TiSiO4 [Cmmm] was studied in DFT-PBE, where its CBM effective mass equals 0.85 m₀.

GaAl3N4 [P3m1] (-1.5% biaxial strain in the (0001) plane) was studied in PW91, where its CBM effective mass equals 0.28 m₀.

Hf3VCN3 [I4mm] was studied in DFT-PBE (remark: doubtful), where its atomic volume equals 11.4 Å³ per atom.

Within DFT-PBEsol, Li4MoCrO8 [Amm2] is found to have a directional harmonic mean hole mass ⟨1/m_h*⟩⁻¹ of 2.514 m₀.

cadmium metasilicate (CdSiO3) [C2/c] (2 GPa) was studied in DFT-PBE, where its ρ_calc equals 4.985 g/cm³, its average distance from each atom to its closest neighbor equals 1.745 Å and its closest interatomic contact involving cadmium equals 2.141 Å. When CdSiO3 (phase not stated) at ambient pressure is measured, the density is 4.928 g/cm³.

Within DFT-r2SCAN, FeNiB2 [Amm2] is found to have a density of states within about 0.2 eV of the Fermi energy of 0.263 states/eV per atom, an avg. Fermi velocity v_F of 4.638 10⁵ m/s, a DOS spin polarization near E_F of 18.43 % and a maximum local spin moment of 1.463 μ_B.

Within DFT-PBEsol, ordered Ge0.25Si0.75O2 [C2] is found to have a calculated energy gap of 4.60 eV.

A two-dimensional (2D) nanosheet of In3Se2S (+0.5% in-plane biaxial strain) was studied in CHGNet 0.3.0 (machine-learned potential), where its E_strain equals 0.175 meV atom⁻¹ and its mean in-plane 2D stress (positive = tensile) equals 0.150 N/m.

SnTi3N4Cl4 [Cmm2] was studied in vdW-DF-cx (remark: doubtful), where its CBM effective mass equals 0.56 m₀.

ordered Mg0.5Zn0.5Al2O4 [Cm] (+1.5% biaxial strain parallel to (001)) was studied in DFT-PBE, where its E_strain equals 3.436 meV atom⁻¹ and its average in-plane stress (tensile positive) equals 3.807 GPa.

Ba2NbSnSe6 [P4/mmm] was studied in RPBE (remark: doubtful), where its density of states within about 0.2 eV of the Fermi energy equals 0.244 states/eV per atom.

AsGa2N3 [Imm2] was studied in MACE-MPA-0+D3(BJ) (machine-learned potential) (remark: doubtful: it relaxed to a cell whose proportions differ from the given one's by over 8%), where its enthalpy of formation equals -0.02 eV per atom.